Ba2Mg2P2O (I4/mmm) by HSE06 → volume 22 Å³ per atom
Pt4Cu (I4/m), (110) surface plane, 4.3 Å thin film by CHGNet 0.3.0 (machine-learned potential) → surface energy 1.5 J/m²
HfZr2SiC4 (P3m1), (11-20) surface plane, 5.2 Å thin film by r2SCAN → surface energy 1.7 J/m²
PdCuZnAl (F-43m), (110) surface plane, 4.2 Å thin film by PBEsol → surface energy 1.4 J/m²
Mg3ZnAl3 (P63/m), aluminum-site tin (SnAl), substituted fraction x = 1/12 by HSE06 (remark: doubtful: it includes the strain energy of another functional's geometry) → substitution energy 0.3 eV
V2Ir3Zn (P4/mmm), neutral vanadium monovacancy (v(V)), supercell size: 24 atoms, reference: pure elements by PET-OMAD-S (machine-learned potential) → defect formation energy 2.7 eV
Mo3C2Si (P63/mmc), molybdenum-site tungsten (WMo) (6-fold site), substituted fraction x = 1/24 by PBEsol → substitution energy 0.2 eV
rock-salt BaO (Fm-3m) by HSE06 → bulk modulus 75 GPa [observed: bulk modulus 66.2 GPa (halite, 298 K, isothermal, K' fixed at 5.7)]